First-principles data

HSE06 run on hexagonal sodium sulfide Na2S (No. 194) finished: magnetic moment per atom = 0.00 μ_B/atom
r2SCAN+U run on rhombohedral thorium uranium oxide Th3UO8 (No. 166) (remark: the magnetic order is undecided) finished: magnetic moment per atom = 0.17 μ_B/atom
r2SCAN run on scheelite-type YbLiF4 (remark: the magnetic order is undecided) finished: magnetic moment per atom = 0.17 μ_B/atom
r2SCAN run on BN (Amm2) finished: magnetic moment per atom = 0.00 μ_B/atom